Simulation summary

According to ωB97M(2)//PBE0-D3(BJ), the gas-phase reaction Al(CH3)2Cp → Al(CH3) + cyclo[CH(CH3)CHCHCHCH] (remark: the same calculation in ωB97M-V missed its lab check on main-group barriers) has an activation enthalpy at 298 K (one step) of 314.4 kJ/mol.
At the ωB97M-V//ωB97X-D3(BJ) level, the gas-phase reaction Al(CH3CH(CH3)O)(CH3)2 + SiH3NHSiH3 → Al(CH3CH(CH3)O)(N(SiH3)2)(CH3) + CH4 (second reactant: a molecular model of an imide bridge; surface modeled: silicon nitride) (remark: not checked against measurements) shows an activation enthalpy at 298 K (from separated reactants, singlet path) of 17.9 kJ/mol.
According to r2SCAN-D4//PBE0-D3(BJ), the gas-phase reaction Ir(Me-amd)(cod) + NH3 → Ir(NH2)(cod) + HMe-amd (Me-amd: N,N'-dimethylacetamidinato, cod: 1,5-cyclooctadiene) (remark: not checked against measurements; the saddle lies below the separated products; the reactants first form a complex; the barrier from the reactants' complex may be much higher) has an activation enthalpy at 298 K (one step, from separated reactants) of -21.1 kJ/mol.
At the ωB97M-V//ωB97X-D3(BJ) level, the gas-phase ligand exchange AlH(CH3)2 + SiH2Cl2 → AlH(CH3)Cl + SiH2ClCH3 (remark: not checked against measurements) shows an activation enthalpy at 298 K (from separated reactants, singlet path) of 61.5 kJ/mol.
At the PBE0-D3(BJ) level, the gas-phase reaction Be(NEt2)2 → Be(NHEt)(NEt2) + C2H4 (remark: not checked against measurements) shows an activation enthalpy at 298 K (one step) of 281.5 kJ/mol and an activation entropy at 298 K and 1 bar (one step) of 2 J/(mol K).
At the ωB97M-V//ωB97X-D3(BJ) level, gas-phase abstraction from VOCl₃ by atomic hydrogen to form VOCl₂ and HCl (remark: this method missed its lab check on activation energies; a lower saddle may exist) shows an activation enthalpy at 298 K (from separated reactants, doublet path) of 20.4 kJ/mol.
According to CCSD(T)//PBE0-D3(BJ), the gas-phase reaction MoOCl4 + H2O → MoOCl3(OH) + HCl (remark: not checked against measurements; the barrier from the reactants' complex may be much higher) has an activation enthalpy at 298 K (one step, from separated reactants) of 24.5 kJ/mol.
At the r2SCAN-D4//PBE0-D3(BJ) level, the gas-phase reaction Sn(OiPr)2 → SnH(OiPr) + Me2CO (remark: not checked against measurements; the saddle lies below the separated products) shows an activation enthalpy at 298 K (one step) of 94.9 kJ/mol.
At the r2SCAN-D4//PBE0-D3(BJ) level, the gas-phase reaction AlMe2(NHiPr) → AlHMe2 + HN=CMe2 (remark: not checked against measurements; the saddle lies below the separated products) shows an activation enthalpy at 298 K (one step) of 116.6 kJ/mol.
At the ωB97M-V//ωB97X-D3(BJ) level, the bimolecular gas-phase exchange NbBr₅ + SiH₂Cl₂ → NbBr₄Cl + SiH₂BrCl (remark: not checked against measurements) shows an activation enthalpy at 298 K (from separated reactants, singlet path) of 68.1 kJ/mol.
According to r2SCAN-D4//PBE0-D3(BJ), the gas-phase reaction Hf(OEt)4 + H2O → Hf(OH)(OEt)3 + EtOH (remark: not checked against measurements; the saddle lies below the separated products; the reactants first form a complex; the barrier from the reactants' complex may be much higher) has an activation enthalpy at 298 K (one step, from separated reactants) of -21.6 kJ/mol.
At the CCSD(T)//ωB97X-D3(BJ) level, the addition channel of the gas-phase MoO₂Br₂ + HI reaction leading to MoO(OH)Br₂I (remark: not checked against measurements; part of the path wasn't followed, so the barrier may be higher; its basis overbinds saddles with such heavy atoms, so the barrier is probably too low) shows an activation enthalpy at 298 K (from separated reactants, singlet path) of 65.4 kJ/mol.
At the r2SCAN-D4//PBE0-D3(BJ) level, the gas-phase reaction SiH3(NsBu2) + NH3 → SiH3(NH2) + HNsBu2 (remark: not checked against measurements; the barrier from the reactants' complex may be much higher) shows an activation enthalpy at 298 K (one step, from separated reactants) of 103.4 kJ/mol.
According to CCSD(T)//PBE0-D3(BJ), the gas-phase reaction BH2(OSiMe3) → BH + SiMe3(OH) (remark: not checked against measurements; the saddle lies below the separated products) has an activation enthalpy at 298 K (one step) of 454.7 kJ/mol.
At the PBE0-D3(BJ) level, the gas-phase reaction AlHMe2 + NH3 → AlHMe(NH2) + CH4 (remark: not checked against measurements; the barrier from the reactants' complex may be much higher) shows an activation enthalpy at 298 K (one step, from separated reactants) of 3.0 kJ/mol and an activation entropy at 298 K and 1 bar (one step, from separated reactants) of -153 J/(mol K).
At the PBE0-D3(BJ)//ωB97M-V level, the gas-phase reaction Co(Me-amd)2 → CoH(Me-amd) + CH3NC(CH3)NCH2 (Me-amd: N,N'-dimethylacetamidinate) (remark: the same calculation in ωB97M-V missed its lab check on main-group barriers; the saddle lies below the separated products; a ground state's spin is unsure; a bond opens before this saddle, over an unknown barrier) shows an activation enthalpy at 298 K (one step) of 164.3 kJ/mol.
According to ωB97M(2)//PBE0-D3(BJ), the gas-phase reaction Sn(hmds)2 + HF → SnF(hmds) + SiMe3(NHSiMe3) (hmds: bis(trimethylsilyl)amido) (remark: not checked against measurements; the reactants first form a complex; the barrier from the reactants' complex may be much higher) has an activation enthalpy at 298 K (one step, from separated reactants) of -27.7 kJ/mol.
According to ωB97M(2)//PBE0-D3(BJ), the gas-phase reaction CdMe2 + H2O → CdMe(OH) + CH4 (remark: not checked against measurements; the barrier from the reactants' complex may be much higher) has an activation enthalpy at 298 K (one step, from separated reactants) of 88.6 kJ/mol.
At the ωB97M(2)//PBE0-D3(BJ) level, the gas-phase reaction SnCl3(O2CH) → SnHCl3 + CO2 (remark: not checked against measurements) shows an activation enthalpy at 298 K (one step) of 179.2 kJ/mol.
According to PBE0-D3(BJ), the gas-phase reaction SnMe(NMe2)3 + HF → SnMeF(NMe2)2 + HNMe2 (remark: not checked against measurements; the reactants first form a complex; the barrier from the reactants' complex may be much higher) has an activation enthalpy at 298 K (one step, from separated reactants) of -62.8 kJ/mol and an activation entropy at 298 K and 1 bar (one step, from separated reactants) of -149 J/(mol K).
According to ωB97M-V//ωB97X-D3(BJ), the gas-phase silylation VOCl3 + SiH4 → VO(SiH3)Cl2 + HCl (remark: not checked against measurements) has an activation enthalpy at 298 K (from separated reactants, singlet path) of 153.2 kJ/mol.
At the r2SCAN-D4//PBE0-D3(BJ) level, the gas-phase reaction SrCp2 + HF → SrCpF + CpH (remark: not checked against measurements; the saddle lies below the separated products; the reactants first form a complex; the barrier from the reactants' complex may be much higher) shows an activation enthalpy at 298 K (one step, from separated reactants) of -59.1 kJ/mol.
According to ωB97M-V//PBE0-D3(BJ), the gas-phase reaction Al(CH3)I2 → AlI + CH3I (remark: this method missed its lab check on main-group barriers; the program warned about an electronic state) has an activation enthalpy at 298 K (one step) of 386.4 kJ/mol.
At the ωB97M-V//PBE0-D3(BJ) level, the gas-phase reaction NbF5 + H2O → NbF4(OH) + HF (remark: not checked against measurements; the saddle lies below the separated products; the barrier from the reactants' complex may be much higher) shows an activation enthalpy at 298 K (one step, from separated reactants) of 9.0 kJ/mol, a Gibbs energy of activation at 298 K and 1 bar (one step, from separated reactants) of 52 kJ/mol, a Gibbs energy of activation at 500 K and 1 bar (one step, from separated reactants) of 81 kJ/mol and a Gibbs energy of activation at 700 K and 1 bar (one step, from separated reactants) of 110 kJ/mol.